Computed values

According to DFT (PBEsol), GaI4K2Na in No. 10 (remark: without LO-TO splitting) has a highest-frequency Γ mode without LO–TO splitting of 140 cm^-1.
According to r2SCAN+D3(BJ)-ATM, N2O8SnSr in No. 12 has a V/N of 11.6 A^3/atom.
According to PET-OMAD-S (machine-learned potential), ordered Mg0.75Hg0.25O in No. 156 has a C44 of 4.27 GPa, a νH of 0.438, a polycrystalline longitudinal sound velocity of 4.851 km s⁻¹, a transverse elastic wave velocity in the polycrystal of 1.612 km s⁻¹ and a Debye temperature derived from elastic moduli of 231.5 K.
At the r2SCAN meta-GGA level, HfSnTe4 in No. 12 (remark: doubtful: it includes the strain energy of another functional's geometry) shows a formation energy per atom of -0.53 eV atom⁻¹.
At the r2SCAN+rVV10 level, Zr2Ti2Se7S in Cm shows a V/N of 23.5 A^3/atom.
According to HSE06 hybrid DFT, Mg3S2Te4Zn3 in No. 156 (at the lattice parameters of Cd3Zn3S2Te4) has a computed VBM–CBM gap of 1.41 eV.
According to r2SCAN meta-GGA, CaCu2 in No. 74 has a density of states within about 0.2 eV of the Fermi energy of 0.369 states/eV per atom, a direction-averaged Drude plasma frequency of 5.073 eV and a direction-averaged resistivity scaling figure of merit (ρ0λ) of 13.82 10⁻¹⁶ Ω m².
At the PBEsol+DMFT level, HfMn2O6 in No. 162 (remark: not the ground state) shows a largest screened d-shell local moment in the paramagnetic phase of 2.926 μB and a largest instantaneous d-shell moment m_inst of 3.126 μB.
According to r2SCAN meta-GGA, ordered Ga0.5Al0.5N in No. 59 ((100) biaxial strain, ε = -3%) has a longest N–X distance (X = first-shell neighbor) of 2.096 Å and a (100) out-of-plane strain of 1.238 %.
At the r2SCAN meta-GGA level, Cd2Zn in No. 225 shows a λe-ph of 0.424 and an electronic MFP λe (T = 300 K) of 15.94 nm.
According to rVV10, Bi2K2O2SSe in No. 99 (remark: without LO-TO splitting) has a highest-frequency Γ mode without LO–TO splitting of 393 cm^-1.
According to HSE06 hybrid DFT, ScHfRh2 in Fm-3m has a formation energy per atom of -1.13 eV atom⁻¹.